{"formula": "B2NP", "case": "(11-20) thin film, ~7 Å thick, indexed on the ordered crystal's axes", "xc": "DFT (LDA)", "CBM depth below vacuum [eV]": 5.12}